Computed values

crystal, space group, case, functional, remark, result
LaMoO₄, I4₁/amd, -, PBEsol+SOC, -, net magnetic moment 0.2 μB per atom
Fe₈Co₄SiGe₃, P4̄3m, -, MACE-MPA-0 (machine-learned potential), -, transverse speed of sound in a polycrystal 3.188 km/s; elastic Debye temperature 469.1 K
AgCuAl2Se4, I-42m, -, r2SCAN, -, hole mass (harmonic mean over directions) 0.417 m_e
Hf₃N₂O₃, Cmc2₁, "P_N defect (3-fold site), substituted fraction x = 1/8", MS1, doubtful: it includes the strain energy of another functional's geometry, substitution energy 2.8 eV
SrPt2GaAl, I-4m2, -, PBEsol, -, bulk modulus 103 GPa
Zr3V2C5, C2/m, "neutral Zr vacancy (site 2 of 2), 30-atom cell, from the pure elements", MACE-MPA-0 (machine-learned potential), -, formation energy 6.3 eV
Y₄Rh₃Au, P4/mmm, "neutral V_Rh defect (site 1 of 2), cell size N_atoms = 32", PBEsol, -, density of states within about 0.4 eV of the Fermi level 0.609 states/eV per atom
fluorite-type AuGa₂(111) surface, -, 7.0 Å thick film, LDA, doubtful: it includes the strain energy of another functional's geometry, surface energy 0.8 J/m²
IrCuIn₄, Fmmm, -, AM05, -, density of states within about 0.4 eV of the Fermi level 0.516 states/eV per atom
ScZrFeSi2, C2/m, -, PBEsol, -, density of states within about 0.4 eV of the Fermi level 0.677 states/eV per atom
RhSn₄(110) surface, Ccce, 8.3 Å thick film, HSE06, -, density of states within about 0.2 eV of the Fermi level 0.369 states/eV per atom
Y₂CuGa, Fm3̄m, -, SevenNet-0 (machine-learned potential), -, formation energy -0.4 eV per atom
Cs₂ZnPo₂, C2/c, "Ga_Zn defect, substituted fraction x = 1/6", PBEsol, -, lattice constant a 10.77 Å; lattice constant b 15.40 Å; lattice constant c 7.334 Å; mean distance from the doped site to its 4 nearest neighbours 2.897 Å; change in volume per atom 0.802 %
SrAg₄, I4/mmm, -, r2SCAN+SOC, -, density of states within about 0.2 eV of the Fermi level 0.346 states/eV per atom
Nb₂BGe, P6₃/mmc, "Zn_Ge defect, substituted fraction x = 1/8", r2SCAN, -, density of states within about 0.4 eV of the Fermi level 0.436 states/eV per atom
Mg4Pt5Cu, P4/mmm, "(101) surface, 11.6 Å film", r2SCAN+SOC, doubtful: it includes the strain energy of another functional's geometry, surface energy 1.9 J/m²